Calculated properties

We ran LAK on r2SCAN geometries on a Zn atom (bonded to 4 O; 2.52 Å from the defect) at interstitial H (charge -1; as H on metal; nearest metals Zn at 1.6 Å, In at 2.0 Å, Zn at 2.5 Å, Zn at 2.5 Å and Ga at 3.0 Å) in a-InGaZnO4 (remark: such values missed their lab check; a learned potential made the glass; usually not the lowest form at this charge) and found that its quadrupole coupling C_Q of ⁶⁷Zn is -16.0 MHz.